{"compound": "Sn₃Ge₄C", "space_group": "P3m1", "system": "under uniaxial strain of -1% in the [0001] direction", "method": "HSE06", "density of states within about 0.2 eV of the Fermi level [states/eV per atom]": 0.082, "energy relative to the unstrained cell [meV/atom]": 1.136, "uniaxial stress, positive in tension [GPa]": -1.551}
{"compound": "SnCdAu₂SeSTe₂", "space_group": "Cm", "method": "GGA-PBEsol", "density of states within about 0.2 eV of the Fermi level [states/eV per atom]": 0.112}
{"compound": "SnTe₂ (tin ditelluride)", "space_group": "P6₃/mmc", "system": "cell parameters taken from TiTe₂", "method": "r2SCAN+rVV10", "density of states within about 0.2 eV of the Fermi level [states/eV per atom]": 0.691}
{"compound": "GaZn₂Sc₃", "space_group": "P3̄m1", "system": "(0001) plane strained biaxially by +1.6%", "method": "GGA-PBEsol", "density of states within about 0.2 eV of the Fermi level [states/eV per atom]": 0.812, "energy relative to the unstrained cell [meV/atom]": 5.881, "mean in-plane stress, positive in tension [GPa]": 3.201}
{"compound": "InV₂N", "space_group": "P6₃/mmc", "system": "cell parameters taken from Ti₂InN", "method": "rev-vdW-DF2", "density of states within about 0.2 eV of the Fermi level [states/eV per atom]": 0.968}
{"compound": "SnCa₄P", "space_group": "P4/mmm", "method": "GGA-PBEsol", "density of states within about 0.2 eV of the Fermi level [states/eV per atom]": 0.435, "shear modulus (Hill average) [GPa]": 22.40, "Young's modulus (Hill average) [GPa]": 56.49, "elastic constant C11 [GPa]": 68.41, "elastic constant C12 [GPa]": 32.82, "elastic constant C13 [GPa]": 16.84}
{"compound": "AgIr7", "space_group": "P4/mmm", "method": "HSE06", "density of states within about 0.2 eV of the Fermi level [states/eV per atom]": 0.703}
{"compound": "TaMo2SiC4", "space_group": "P3m1", "method": "optB86b-vdW", "density of states within about 0.2 eV of the Fermi level [states/eV per atom]": 0.127}